Computed values

Sn5TeSe5 in P-1, S substituting for Se (site 1 of 3), 1 in 15 by DFT (r2SCAN) (remark: doubtful: the cells may differ in a second way, such as a distortion that only some of them made, so their differences needn't come from the stated change) → average DOS within approximately ±0.4 eV of the Fermi level 0.341 states/eV per atom
IrCo7Si8 in R3, Fe substituting for Co (site 3 of 3), 1 in 14 by DFT (r2SCAN) → average DOS within approximately ±0.4 eV of the Fermi level 0.471 states/eV per atom
BaMgAg in Fmmm by DFT (PBEsol) → average DOS within approximately ±0.4 eV of the Fermi level 0.774 states/eV per atom
Co2ZrSi2 in I4/mmm, Cd substituting for Zr, 1 out of 5 by BEEF-vdW → average DOS within approximately ±0.4 eV of the Fermi level 0.581 states/eV per atom
Zr3Ti3NbN7 in R3m, Hf substituting for Zr (site 2 of 3), x_Hf = 11.1% by r2SCAN+SOC → average DOS within approximately ±0.4 eV of the Fermi level 0.383 states/eV per atom
Sr2Rh4BiSb3 in C222 by HISS (remark: doubtful: it relaxed to a cell whose proportions differ from the given one's by over 8%) → average DOS within approximately ±0.4 eV of the Fermi level 0.413 states/eV per atom
Sr6AgIn in C2/m, neutral interstitial In, 32-site supercell by DFT (r2SCAN) → average DOS within approximately ±0.4 eV of the Fermi level 0.881 states/eV per atom
PdSe2 in Pa-3, Na substituting for Pd, 1 out of 8 by DFT (PBEsol) → average DOS within approximately ±0.4 eV of the Fermi level 0.537 states/eV per atom
TaW3Se6Te2 in P-6m2, Nb substituting for W (next to 3 Se and 3 Te), 1 out of 9 by hybrid DFT (HSE06) → average DOS within approximately ±0.4 eV of the Fermi level 0.280 states/eV per atom
PtInF6 in P-1, neutral Li interstitial, 32-atom cell by DFT (PBEsol) → average DOS within approximately ±0.4 eV of the Fermi level 0.332 states/eV per atom
Y7Ni2TeSe in Imm2 by hybrid DFT (HSE06) → average DOS within approximately ±0.4 eV of the Fermi level 0.640 states/eV per atom, enthalpy of mixing ΔH_mix from the Imm2 end members Y7Ni2Te2 and Y7Ni2Se2 1.771 meV/atom
WPt9In2 in P4/mmm by DFT (r2SCAN) → average DOS within approximately ±0.4 eV of the Fermi level 0.485 states/eV per atom
NbSe2 in P63/mmc, Pd substituting for Nb (site 2 of 2), 1 out of 16 by HSE06+D3(BJ) (remark: doubtful: the cells may differ in a second way, such as a distortion that only some of them made, so their differences needn't come from the stated change) → average DOS within approximately ±0.4 eV of the Fermi level 0.365 states/eV per atom
Sr3Pt4Zn4 in I-42m, neutral Pt interstitial, 33-atom cell by DFT (r2SCAN) → average DOS within approximately ±0.4 eV of the Fermi level 0.322 states/eV per atom
Cu11Sb3 in Pm, neutral Sb vacancy (site 2 of 3), 28-atom cell by hybrid DFT (HSE06) → average DOS within approximately ±0.4 eV of the Fermi level 0.235 states/eV per atom
Hf3ZrC2 in R-3m, vanadium substituting for Hf, 1 out of 12 by BEEF-vdW → average DOS within approximately ±0.4 eV of the Fermi level 0.570 states/eV per atom